First-principles data

r²SCAN+rVV10 run on C6H6Cl2CuN4 (P21, No. 4) finished: Cu-site Vzz = -9.89 ×10²¹ V/m², Cu-site field-gradient asymmetry parameter = 0.08, absolute value of the nuclear quadrupole coupling constant of copper = 52.6 MHz, maximum copper nuclear quadrupole resonance (NQR) frequency = 26.3 MHz